Computed values

- diamond cubic elemental silicon (space group Fd-3m), substitutional Pt atom (PtSi), charge +1, spin 1/2, about C3v symmetry, nucleus: Si with 4 Si at 2.35 to 2.37 Å, 6.04 Å from the atom with the most spin, mean of 3 alike: PBEsol on HSE06 geometries (remark: the isotropic part lacks core polarization) isotropic hyperfine constant a(²⁹Si) -21.8 MHz, anisotropic ²⁹Si hyperfine constant b (A∥ = a + 2b) -4.63 MHz
- 4H-carborundum (space group P63mc), Ti at an interstitial site (Ti_i), 4H polytype, charge +2, spin 1, about C3v symmetry, nucleus: Si with 4 C at 1.88 Å, 3.95 Å from the atom with the most spin, mean of 3 alike: PBEsol on HSE06 geometries (remark: the isotropic part lacks core polarization) isotropic hyperfine constant a(²⁹Si) 2.98 MHz, anisotropic ²⁹Si hyperfine constant b (A∥ = a + 2b) 0.16 MHz
- β-trisilicon tetranitride, C-vacancy pair (CN–VN), charge -1, spin 1/2, on the N site with 3 Si at a mean 1.73 Å and the N site with 3 Si at a mean 1.74 Å, about Cs symmetry, nucleus: Si with 2 N at 1.77 Å and 1 C at 1.78 Å, 3.0 Å from the atom with the most spin: r²SCAN on HSE06 geometries (remark: the isotropic part lacks core polarization) isotropic hyperfine constant a(²⁹Si) -267 MHz, anisotropic ²⁹Si hyperfine constant b (A∥ = a + 2b) -14.2 MHz